Calculated properties

amorphous HfO2 film surface with an areal OH density of 6.7/nm², WF6 adsorbed, 1.19 nm² cell | transition-state theory on rev-vdW-DF2//r²SCAN+rVV10 (remark: not checked against measurements; includes a rearrangement of the surface; one patch of a glass that a learned potential made) | Arrhenius activation energy of molecular desorption (250 °C): 1.82 eV | log10 of the rate constant of molecular desorption in s⁻¹ (150 °C): -4.3 | log10 of the rate constant of molecular desorption in s⁻¹ (250 °C): -0.1 | log10 of the rate constant of molecular desorption in s⁻¹ (350 °C): 2.7 | log10 of the rate constant of molecular desorption in s⁻¹ (450 °C): 4.7
*CHCHCH → *CHCHC + *H on the N/Ti-terminated TiN(100) facet | optB88-vdW//rev-vdW-DF2 (remark: not checked against measurements) | reaction energy (each species adsorbed separately): 0.78 eV
near-interface trivalent silicon (two Si back bonds, one O back bond), Al2O3 on Si(001), 0.6 Å into the Si from interface 1, the upper (001) face of Si against Al2O3, total charge 0, reaction: Si-H + HF → Si-F + H2 | r²SCAN + transition-state theory with a kT/h prefactor (remark: one path at one site in one model; not checked against measurements) | log10 of the zero-point-corrected forward rate per second (at 125 °C): -6.6 | log10 of the zero-point-corrected forward rate per second (at 400 °C): 1.6 | log10 of the zero-point-corrected reverse rate per second (at 125 °C): -5.2 | log10 of the zero-point-corrected reverse rate per second (at 400 °C): 2.4
gaseous CrCl⁻, septet, anion of: chromium monochloride | r²SCAN-D4//ωB97X-D3(BJ) (remark: the quintet is spin-contaminated, so the true gap may differ much; a ground state's spin is unsure) | electronic energy of the quintet relative to the septet: 0.36 eV
gas-phase reaction CH3CHCHCCH → CH3CCCCH + H2 | r²SCAN-D4//PBE0-D3(BJ) (remark: not checked against measurements) | reaction enthalpy at 298 K: 159.8 kJ/mol
wurtzite GaN (space group P63mc), Ge on Ga's site next to interstitial N, charge 0, Cs symmetry, local vibrational mode: the 2nd highest of 5, mostly of atoms other than the defect's N | HSE06 at r²SCAN's lattice | harmonic wavenumber: 941 cm-1
a-InGaZnO4 (low density, 5.53 g/cc), Ga atom (neighbours O at 1.88, 1.90, 1.93 and 1.99 Å; H at 1.67 Å; nearest metal Zn at 2.93 Å; 1.67 Å from the defect) at interstitial H (charge -1; as H on metal; nearest metals Ga at 1.7 Å, Ga at 2.0 Å, Zn at 2.9 Å, Ga at 2.9 Å and Ga at 3.4 Å) | HSE06 ΔSCF on r²SCAN geometries (remark: not checked against measurements; a learned potential made the glass; usually not the lowest form at this charge; includes a lasting rearrangement of the glass; without the cell's charged background, about 0.2 eV higher per unit of positive charge) | core-level Ga 2p binding-energy shift (relative to its element's mean in the defect-free film): -0.24 eV
ion-pair process e⁻ + Ru(C4H6)(CO)3 → [Ru(C4H6)(CO)2]⁻ + [CO]⁺ + e⁻ (gas phase), ligand: butadiene | ωB97M-V//ωB97X-D3(BJ) (remark: not checked against measurements) | thermochemical threshold energy at 0 K: 14.63 eV
beryllium–vanadium neutral-atom pair in isolation, lowest electronic state found, relative to the separate atoms | scalar-relativistic r²SCAN (remark: not checked against measurements) | interaction energy (0.07 Å apart): 11606.3 eV | interaction energy (0.1 Å apart): 6850.3 eV | interaction energy (0.125 Å apart): 4821.3 eV | interaction energy (0.15 Å apart): 3568.3 eV | interaction energy (0.2 Å apart): 2126.8 eV | interaction energy (0.25 Å apart): 1345.4 eV
In–N bond rupture by aqueous HF2⁻ attack on the [In(OH)3–NH2]⁻ cluster used to model InN in alkali, 3 further explicit waters, etchant at 1 mol/L, a path on which the metal first binds the new group | ωB97M-V/SMD//B3LYP-D4 (remark: this method missed its lab check; continuum solvation is poor at so high a charge; includes the metal's uptake of water; the metal may hold too few waters) | Gibbs energy of the product complex relative to the separated reactants (25 °C): -58.8 kJ/mol
gas-phase dissociation Mn(MeCp)(CO)2⁺ → Mn(CO)2⁺ + MeCp | ωB97M-V//ωB97X-D3(BJ) (remark: not checked against measurements) | dissociation energy at 0 K: 3.41 eV
CoSi2 (space group Fm-3m), Ge dopant on a Co site (GeCo) | r2SCAN (remark: not checked against measurements) | formation energy relative to that of Ge's most stable site (extreme Co-rich limit, where a native defect costs no energy): 1.19 eV | formation energy relative to that of Ge's most stable site (extreme Si-rich limit, where a native defect costs no energy): 0.00 eV | formation energy relative to that of Ge's most stable site (chemical potentials midway between their two extremes): 0.49 eV
Cu/Pd(100) (single adatom) | transition-state theory on r²SCAN+rVV10 with PBEsol's prefactor (remark: this method missed its lab check on barriers; the slab's magnetism may be an artefact; the prefactor is assumed, and may be tenfold off) | rate per path of exchange with a surface atom (25 °C): 0.011 s⁻¹ | rate per path of exchange with a surface atom (100 °C): 9.2 s⁻¹ | rate per path of exchange with a surface atom (250 °C): 20000 s⁻¹ | rate per path of exchange with a surface atom (400 °C): 1.4e+06 s⁻¹
Cd3Y (space group Fm-3m), r2SCAN structure | r²SCAN+SOC + Boltzmann transport with a constant mean free path (remark: not checked against measurements) | transverse orbital magnetoresistance Δρ/ρ (averaged over three axes, with field times mean free path at 100 T nm): 0.33 % | transverse orbital magnetoresistance Δρ/ρ (averaged over three axes, with field times mean free path at 1000 T nm): 12 % | longitudinal orbital magnetoresistance Δρ/ρ (averaged over three axes, with field times mean free path at 100 T nm): 0.37 % | longitudinal orbital magnetoresistance Δρ/ρ (averaged over three axes, with field times mean free path at 1000 T nm): 12 %
gas-phase dissociative ionization e⁻ + TiCp(NMe2)3 → Ti(NMe2)3 + Cp⁺ + 2 e⁻ | ωB97M-V//ωB97X-D3(BJ) (remark: not checked against measurements) | thermochemical threshold energy at 0 K: 11.59 eV
As substitutional at the S site of freestanding single-layer 2H-MoS2 | rev-vdW-DF2 (remark: a lower bound, as the guest's own compounds aren't counted; not checked against measurements) | formation energy when neutral (Mo-rich, with As from solid As): 0.82 eV | formation energy when neutral (S-rich, with As from solid As): 2.16 eV